transition state in the aqueous cleavage of the Ge-Si bond of GeH2-Si on an edge of a ten-atom cage cut from silicon and capped with H, as on a (100) face, with Si elsewhere (a cluster model of SiGe) by HF, 3 further explicit waters, etchant at 1 mol/L, direct path with no adduct; at this point: Ge-F forms, Ge-Si breaks and 4 H transfers | B3LYP-D4/C-PCM | Ge-Si distance (bond to the leaving group): 3.367 Å | magnitude of the imaginary frequency: 964 cm-1 | Ge-F distance (forming bond): 1.873 Å | angle between the forming bond and the bond to the leaving group: 173 degrees
model SiOCH: methylated a-SiO2, 2.8 Si-CH3 nm⁻², 1.4 OH nm⁻², MoCl5 adsorbed on a full inhibitor layer of butylphosphonic acid (bound by BuPO3H2 + OH* → PC4H10O3* + H2O; 0.7 per nm²), 1.45 nm² cell, gas at 10 Pa | transition-state theory on rev-vdW-DF2//r2SCAN+rVV10 (remark: not checked against measurements; one patch of a glass that a learned potential made; the slab may have a lower form; with estimated vibrations) | log10 of the equilibrium fractional coverage by the intact molecule, ignoring reactions (400 °C): -4.1